Computed values

HSE06 + SOC run on hexagonal Hg₃AsS₄Cl (#186), n-type carriers finished: Seebeck coefficient at 600 K (doping 1e+18 per cm³) = -512 μV/K, Seebeck coefficient at 600 K (doping 1e+19 per cm³) = -315 μV/K, Seebeck coefficient at 600 K (doping 1e+20 per cm³) = -130 μV/K